{"compound": "H2 adsorbed on Si-terminated PtSi(011) (axes b < a < c) precovered with 15.8 Si per nm²", "system": "A = 1.58 nm²", "method": "rev-vdW-DF2", "remark": "the search may have missed a lower arrangement of the layer", "length of the H–H bond in the adsorbed state [Å]": 0.75}